| Compound | Functional | Remark | log10(k∞,max/s⁻¹) at 200 °C | log10(k∞,max/s⁻¹) at 300 °C | log10(k∞,max/s⁻¹) at 400 °C |
|---|---|---|---|---|---|
| gas-phase reaction ReO3(NEt2) → ReO3 + NEt2 | a collision-limit estimate on ωB97M-V//PBE0-D3(BJ) | not checked against measurements | -18.2 | -11.6 | -7.0 |
| gas-phase reaction VCl3(OiPr) → VCl3 + OiPr | a collision-limit estimate on ωB97M-V//PBE0-D3(BJ) | not checked against measurements; unsure, as CCSD(T) disagrees | -14.6 | -8.6 | -4.5 |
| gas-phase reaction BMe2Cl → BMeCl + Me | a collision-limit estimate on CCSD(T)//PBE0-D3(BJ) | not checked against measurements | -28.9 | -20.5 | -14.7 |
| gas-phase reaction Ge(NMe2)2(OH)2 → Ge(NMe2)(OH)2 + NMe2 | a collision-limit estimate on PBE0-D3(BJ) | not checked against measurements | -11.5 | -5.9 | -2.1 |
| gas-phase reaction Cu(NEtMe) → Cu + NEtMe | a collision-limit estimate on ωB97M-V//PBE0-D3(BJ) | not checked against measurements | -4.3 | -0.7 | 1.8 |
| gas-phase reaction BH2(NCO) → BH2 + NCO | a collision-limit estimate on ωB97M-V//PBE0-D3(BJ) | not checked against measurements | -46.2 | -35.0 | -27.2 |
| gas-phase reaction MoCl(NMe2)4 → MoCl(NMe2)3 + NMe2 | a collision-limit estimate on ωB97M(2)//PBE0-D3(BJ) | not checked against measurements | -1.3 | 2.3 | 4.8 |
| gas-phase reaction TaCl2(NH2)3 → TaCl(NH2)3 + Cl | a collision-limit estimate on ωB97M-V//PBE0-D3(BJ) | not checked against measurements | -27.4 | -19.5 | -14.0 |
| gas-phase reaction RhCp(CO)(PEt3) → RhCp(CO) + PEt3 | a collision-limit estimate on PBE0-D3(BJ) | not checked against measurements; a ground state's spin is unsure | -9.5 | -4.3 | -0.7 |
| the gas-phase reaction B(NMe2)2(OH) → B(NMe2)(OH) + NMe2 | a collision-limit estimate on r²SCAN-D4//PBE0-D3(BJ) | not checked against measurements | -26.1 | -18.1 | -12.5 |
| the gas-phase reaction Hf(NMe2)3(StBu) → Hf(NMe2)3 + StBu | a collision-limit estimate on PBE0-D3(BJ) | not checked against measurements | -23.3 | -15.8 | -10.5 |
| gas-phase reaction AlH(NMe2)2 → Al(NMe2)2 + H | a collision-limit estimate on ωB97M(2)//PBE0-D3(BJ) | not checked against measurements | -23.6 | -16.6 | -11.6 |